Computed values

According to HSE06 hybrid DFT, Se_{O} (next to 4 La) in lanthanum zirconate pyrochlore (1 in 28) has a computed largest eigenvalue gap in the neighborhood of the Fermi level of 5.252 eV and a computed energy gap between occupied and unoccupied states of 5.252 eV.
According to DFT (PBEsol), a Hf₃Mg₃Zr(0001) slab (P6₃/m) (12.3 Å film) has a density of states N(E) averaged over approximately E_F ± 0.2 eV of 0.956 states/eV per atom.
According to TASK, Mg6VZnO8 (P4/mmm) has a largest on-site spin moment of 2.715 Bohr magnetons.
At the r2SCAN meta-GGA level, CoFe₁₃Ir₂ (P4/mmm) shows a K_0 of 203 GPa.
According to HSE06 hybrid DFT, a (101) film of BaMg (about 12 Å thick, with Sr for the outermost Ba) has a density of states N(E) averaged over approximately E_F ± 0.2 eV of 0.735 states/eV per atom.
At the DFT (PBEsol) level, an AgAlCu₂(110) slab (P4mm) (4.3 Å film) (remark: doubtful: the cells may differ in a second way, such as a distortion that only some of them made, so their differences needn't come from the stated change) shows a surface energy of 1.3 J m⁻².
According to DFT (PBEsol), a CoPdTiZr(110) slab (P4mm) (4.2 Å film) has a density of states N(E) averaged over approximately E_F ± 0.2 eV of 1.104 states/eV per atom.
At the PET-OMAD-S (machine-learned potential) level, Ba4SrZn5 (P4/mmm) (remark: without LO-TO splitting) shows a highest Γ-point phonon frequency of 115 1/cm.
At the PET-OMat-S (machine-learned potential) level, CeRuSn (C2/m) shows an average volume per atom of 23 A^3/atom.
According to r2SCAN meta-GGA, Co₃Pd₉V₈ (Cm) (remark: doubtful) has a net spin moment of 0.6 μ_B/atom.
At the DFT (PBEsol) level, Vac_{Se}⁰ (site 1 of 3) in PdPtSe₃Te (Pc) (24-atom cell, from the pure elements) shows a defect formation enthalpy ΔH_f of 2.0 eV.
At the DFT (PBEsol) level, Gd substituting for Bi (6-fold site) in BiNbO4 (P-1) (1 in 4) shows a cell length a of 5.455 Å, a lattice parameter b of 7.620 Å, a c of 7.767 Å, an average of the 6 shortest interatomic distances from the doping site of 2.349 Å and a change in average atomic volume of -1.968 %.